First-principles data

* quartz-type GeO₂, Y_{Ge} defect, charge +1, spin 1, about C1 symmetry, nucleus: O with 1 Ge at 1.70 Å and 1 Y at 2.01 Å, 3.03 Å from the atom with the most spin: HSE06 (remark: a lower, rearranged state exists; the ground state is unsure) ¹⁷O HFC principal value A_ii (lowest in magnitude) 0.16 MHz, intermediate-magnitude principal value of the ¹⁷O hyperfine tensor 0.44 MHz, oxygen-17 hyperfine interaction tensor eigenvalue farthest from zero -5.49 MHz, core-polarization contribution to the ¹⁷O isotropic hyperfine coupling constant 1.57 MHz
* HfO₄Zr [#7], nearest-neighbor Al_{Hf}–F_{O} pair, polar orthorhombic phase, Hf and Zr in alternate (001) planes, charge +1, spin 1/2, on the O site with 2 Hf and 1 Zr at a mean 2.11 Å, about C1 symmetry, nucleus: O with 1 Al at 1.88 Å and 2 Zr at 2.05 to 2.22 Å, 2.65 Å from the atom with the most spin: HSE06 (remark: a lower, rearranged state exists) ¹⁷O HFC principal value A_ii (lowest in magnitude) -1.08 MHz, intermediate-magnitude principal value of the ¹⁷O hyperfine tensor -1.34 MHz, oxygen-17 hyperfine interaction tensor eigenvalue farthest from zero -20.3 MHz, core-polarization contribution to the ¹⁷O isotropic hyperfine coupling constant 5.09 MHz
* baddeleyite-type HfO₂, nearest-neighbor La_{Hf}–W_{Hf} pair, charge 0, spin 1/2, about C1 symmetry, nucleus: O with 1 W at 2.08 Å and 3 Hf at 2.18 to 2.29 Å, 2.08 Å from the atom with the most spin: HSE06 ¹⁷O HFC principal value A_ii (lowest in magnitude) 3.87 MHz, intermediate-magnitude principal value of the ¹⁷O hyperfine tensor 5.65 MHz, oxygen-17 hyperfine interaction tensor eigenvalue farthest from zero -8.24 MHz, core-polarization contribution to the ¹⁷O isotropic hyperfine coupling constant 1.69 MHz
* alpha-Al₂O₃ [#167], nearest-neighbor Cl_{O}–Oᵢ pair, charge 0, spin 1/2, about C1 symmetry, nucleus: O with 3 Al at 1.81 to 1.98 Å and 1 O at 1.86 Å, part of the defect, 1.86 Å from the atom with the most spin: HSE06 (remark: this charge is never the stable one) ¹⁷O HFC principal value A_ii (lowest in magnitude) 11.8 MHz, intermediate-magnitude principal value of the ¹⁷O hyperfine tensor 12.5 MHz, oxygen-17 hyperfine interaction tensor eigenvalue farthest from zero -233 MHz, core-polarization contribution to the ¹⁷O isotropic hyperfine coupling constant 69.1 MHz
* monoclinic O₂Zr [#14], nearest-neighbor Ga_{Zr}–Nb_{Zr} pair, charge -1, spin 1/2, about C1 symmetry, nucleus: O with 3 Zr at 2.15 to 2.27 Å and 1 Nb at 2.25 Å, 2.25 Å from the atom with the most spin: HSE06 ¹⁷O HFC principal value A_ii (lowest in magnitude) 2.74 MHz, intermediate-magnitude principal value of the ¹⁷O hyperfine tensor -4.00 MHz, oxygen-17 hyperfine interaction tensor eigenvalue farthest from zero 4.14 MHz, core-polarization contribution to the ¹⁷O isotropic hyperfine coupling constant 0.62 MHz
* alpha-quartz O₂Si, nearest-neighbor Zr_{Si}–Cuᵢ pair, charge +2, spin 1/2, about C1 symmetry, nucleus: O with 2 Si at 1.64 to 1.66 Å and 1 Cu at 2.28 Å, 2.28 Å from the atom with the most spin: HSE06 ¹⁷O HFC principal value A_ii (lowest in magnitude) -10.6 MHz, intermediate-magnitude principal value of the ¹⁷O hyperfine tensor -10.7 MHz, oxygen-17 hyperfine interaction tensor eigenvalue farthest from zero -26.0 MHz, core-polarization contribution to the ¹⁷O isotropic hyperfine coupling constant 3.52 MHz
* beta-Ga₂O₃, Cd_{Ga} defect, charge 0, spin 1/2, on the Ga site with 6 O at a mean 2.00 Å, about C1 symmetry, nucleus: O with 2 Ga at 1.88 to 2.02 Å and 1 Cd at 2.17 Å, with the most spin: HSE06 ¹⁷O HFC principal value A_ii (lowest in magnitude) 44.3 MHz, intermediate-magnitude principal value of the ¹⁷O hyperfine tensor 45.5 MHz, oxygen-17 hyperfine interaction tensor eigenvalue farthest from zero -203 MHz, core-polarization contribution to the ¹⁷O isotropic hyperfine coupling constant 71.1 MHz
* zircon-type O₄SiZr, nearest-neighbor F_{O}–Hᵢ pair, charge +1, spin 1/2, about C1 symmetry, nucleus: O with 1 Si at 1.62 Å and 2 Zr at 2.13 to 2.27 Å, 2.27 Å from the atom with the most spin: HSE06 (remark: this charge is never the stable one) ¹⁷O HFC principal value A_ii (lowest in magnitude) -0.96 MHz, intermediate-magnitude principal value of the ¹⁷O hyperfine tensor 2.73 MHz, oxygen-17 hyperfine interaction tensor eigenvalue farthest from zero 3.09 MHz, core-polarization contribution to the ¹⁷O isotropic hyperfine coupling constant 0.32 MHz